Calculations on CrTiSiC3 (space group P3m1) with r²SCAN yield a calculated band gap of 0.0 eV.
With r²SCAN, we obtain for Sr2WTiO6 (space group C2/m) a volume of 12 Å³ per atom.
Calculations on SiGe7 (space group P-4m2) with GFN1-xTB (tight binding) (remark: doubtful: the gap is so narrow that the bands may be crossed or inverted) yield a calculated band gap of 0.1 eV.
With WC, we obtain for a sheet of SnMgSSe (remark: doubtful) an ionization potential of 5.8 eV.
With HSE, we obtain for aluminium tetraoxycarbide (space group Cmc21) ((001) biaxial strain, ε = +2%) a calculated band gap of 5.1 eV.
Calculations on Ga2SeS (space group P2/m) with GGA-PBEsol yield a bulk modulus of 32 GPa.
With PET-OMat-S (machine-learned potential), we obtain for NiAu8 (space group I4/mmm) a volume of 17 Å³ per atom.
Calculations on CuFeBr2I2 (space group P1) ((010) biaxial strain, ε = -1%) with r2SCAN+rVV10 yield a mean electron mass of 4.40 electron masses.
With r2SCAN-L, we obtain for CdSnSTe (space group R3m) (remark: doubtful: it includes the strain energy of another functional's geometry) an energy of formation of -0.4 eV per atom.
Calculations on Cu4ZrS4 (space group I-42m) with TPSS yield a calculated smallest direct gap of 1.727 eV.
With SevenNet-l3i5+D3(BJ) (machine-learned potential), we obtain for anticotunnite dilithium oxide ((100) biaxial strain, ε = -3%) an energy relative to the unstrained cell of 8.600 meV/atom and a mean in-plane stress, positive in tension of -6.889 GPa.
With GGA-PBEsol, we obtain for TaNiSi (space group Pnma) a density of states within about 0.4 eV of the Fermi level of 0.560 states/eV per atom.